Formula  Space group  Theory  Volume [Å³/atom]
tetragonal intermetallic Fe2MnAl  P4/mmm  r2SCAN  12.6
tetragonal magnesium nickel antimonide (MgNi7Sb2)  I4/mmm  r2SCAN  14.0